At the r²SCAN level, NaSr4Ru3O12 (P21/c) shows a spin polarisation of a current along its best direction of 0.00 %, a largest altermagnetic splitting of 0.00 eV, a mean altermagnetic splitting of 0.000 eV and a lead of the best altermagnetic order over the best other of -5.5 meV per magnetic atom.
According to r2SCAN+rVV10, Y2PtSe4 (C2/m) has a density of 6.90 g/cm³, an energy above competing phases of 90 meV/atom and a cohesive energy of 5.24 eV/atom.
According to r²SCAN, Ba2Mn3Sb2O2 (I4/mmm) has a volume of 22.0 Å³ per atom.
According to r²SCAN, BiGeSbO6 (P312) has a shear modulus of 75 GPa and a Young's modulus of 193 GPa.
At the r²SCAN level, MgMnB4 (Pbam) (spin-paired calculation) shows a computed band gap of 0.00 eV.
At the r2SCAN+rVV10 level, CdOI2 (P21/c) shows a computed least direct gap of 2.54 eV.
According to r²SCAN, CaPb2IrO6 (P21/c) has a largest atomic moment of 0.93 μB, a magnetisation of 0.00 T, a size of the spin polarisation at Fermi level of 0.00 % and a lead of parallel spins over the best other order of -134.1 meV per magnetic atom.
At the r²SCAN level, the (101) surface of L10 NiPt (P4/mmm) shows a surface energy of 1.96 J/m².
According to PET-MAD, harmonic, on a structure that the potential relaxed and DFT didn't, Mg2Ga2O3 (P2/m) has a lowest optical phonon at Γ (negative if imaginary) by a learned potential of 28 cm⁻¹, a highest phonon at Γ without the LO shift by a learned potential of 759 cm⁻¹, a lowest phonon among the waves that double the cell (negative if imaginary) by a learned potential of -12 cm⁻¹, a most imaginary phonon (negative, or 0 if there is none) by a learned potential of -17 cm⁻¹ and a top of the phonon spectrum by a learned potential of 772 cm⁻¹.
At the r²SCAN level, LaVAl2 (Pmmn) shows a largest atomic moment of 2.03 μB, a magnetisation of 0.00 T and a size of the spin polarisation at Fermi level of 0.00 %.
At the r2SCAN+rVV10 level, a (0001) slab of NiCoMnMo4B7N7SeS7Cl6 (P-3) shows an ionization energy of 5.72 eV.
At the r²SCAN level, Ti3VN4 (I4/mmm) shows a magnetic moment of 0.00 μB per atom.
According to r2SCAN+rVV10, AgCuPtS2 (P21/c) has a formation energy of -0.15 eV per atom.
According to r²SCAN, Sn2ClF3 (P213) has a magnetic moment of 0.00 μB per atom.
At the r2SCAN+U level, Fe5O8 (Pmna) shows a volume of 11.1 Å³ per atom.
At the HSE06 level, Cs4MgTl4Sn8 (Immm) shows a computed band gap of 1.29 eV.
Measurements on CaSc2O4 (Pnma) find a density of 3.89 g/cm³. At the r²SCAN level, CaSc2O4 (Fd-3m) shows a density of 3.46 g/cm³, an energy above competing phases of 25 meV/atom and a cohesive energy of 6.74 eV/atom.
At the r2SCAN+U level, Fe3GaO6 (R32) shows a largest atomic moment of 3.95 μB, a magnetisation of 0.00 T and a lead of parallel spins over the best other order of -240 meV per magnetic atom.
At the r²SCAN level, TaNb2C3 (R3m) shows a magnetic moment of 0.00 μB per atom.
According to r²SCAN, the (110) surface of NiBe (P213) (no spin) has a surface energy of 2.41 J/m².
According to r2SCAN+rVV10, FeGa3O6 (P-6m2) has a formation energy of -1.95 eV per atom.
At the r²SCAN level, Ag2AlBO4 (Pca21) shows a magnetic moment of 0.00 μB per atom.
According to r²SCAN, SrW3 (Immm) has a volume of 23.8 Å³ per atom.
According to r²SCAN, Sr2LaScO5 (C2/c) has a density of 5.22 g/cm³, an energy above competing phases of 39 meV/atom and a cohesive energy of 6.27 eV/atom.